DFT-LDA predicts that LiRuIn2 (Fm-3m) has a N(E) within ~0.2 eV of E_F of 0.495 states/eV per atom and an average band velocity magnitude at E_F of 6.457 10⁵ m/s.
GGA-PBEsol predicts that LuPt2Si2 (I4/mmm) has a N(E) within ~0.2 eV of E_F of 0.577 states/eV per atom.
r²SCAN gives Hf2AlN MAX phase a N(E) within ~0.2 eV of E_F of 0.333 states/eV per atom.
r2SCAN-L predicts that CoBiS (Pmn21) (+2.25% biaxial strain in the (010) plane) has a N(E) within ~0.2 eV of E_F of 0.302 states/eV per atom, a strain energy per atom of 8.995 meV atom⁻¹ and an average in-plane normal stress (+ tensile, − compressive) of 3.674 GPa.
WC predicts that Cr3N (P6322) (-4.5% biaxial strain in the (0001) plane) has a N(E) within ~0.2 eV of E_F of 0.912 states/eV per atom.
GGA-PBEsol gives ordered Ba0.5Ca1.5Zn (P4mm) (on the lattice of BaSr3Zn2) (remark: doubtful) a N(E) within ~0.2 eV of E_F of 0.961 states/eV per atom.
HSE12+SOC gives SrAuZn2Ga (Imm2) a N(E) within ~0.2 eV of E_F of 0.392 states/eV per atom.
r2SCAN+rVV10 predicts that NiPtAl2 (P4/mmm) (+1.6% uniaxial strain along [001]) has a N(E) within ~0.2 eV of E_F of 0.426 states/eV per atom, an average band velocity magnitude at E_F of 6.423 10⁵ m/s, a strain energy per atom of 1.071 meV atom⁻¹ and a σ (uniaxial, tension positive) of 1.317 GPa.
GGA-PBEsol predicts that ZrNi2Sb (P63/mmc) has a N(E) within ~0.2 eV of E_F of 0.743 states/eV per atom.
HSE gives LaCuO3 (R-3c) (+1.2% uniaxial strain along [0001]) a N(E) within ~0.2 eV of E_F of 0.200 states/eV per atom.
SG4 gives Lu2Sn (P63/mmc) a N(E) within ~0.2 eV of E_F of 1.230 states/eV per atom.
OFR2 predicts that WSi (P213) has a N(E) within ~0.2 eV of E_F of 0.578 states/eV per atom.
r²SCAN gives CaGa2Si2 (P-3m1) a N(E) within ~0.2 eV of E_F of 0.149 states/eV per atom, a Drude ħω_p (rms average over x, y and z) of 2.788 eV, an unscreened plasma energy in the basal plane of 2.958 eV, an orientation-averaged ρλ product of 40.99 10⁻¹⁶ Ω m² and a ρλ figure of merit for basal-plane transport of 37.01 10⁻¹⁶ Ω m².
r²SCAN predicts that Ba2CaNbO6 (C2/m) (-4.5% uniaxial strain along [100]) has a N(E) within ~0.2 eV of E_F of 0.933 states/eV per atom, a strain energy per atom of 15.06 meV atom⁻¹ and a σ (uniaxial, tension positive) of -7.050 GPa.
WC predicts that Mn2Co3Al (Cmmm) (+2.25% biaxial strain in the (100) plane, other dimensions held) has a N(E) within ~0.2 eV of E_F of 0.528 states/eV per atom, a spin polarization near E_F of 71.22 % and a largest on-site spin moment of 2.859 μ_B.
AM05 predicts that BaGa2Sb (P4mm) has a N(E) within ~0.2 eV of E_F of 0.343 states/eV per atom, an average band velocity magnitude at E_F of 4.967 10⁵ m/s, a Drude ħω_p (rms average over x, y and z) of 3.022 eV, an unscreened plasma energy in the basal plane of 3.640 eV, a c-axis Drude plasma frequency of 0.942 eV and an orientation-averaged ρλ product of 33.21 10⁻¹⁶ Ω m².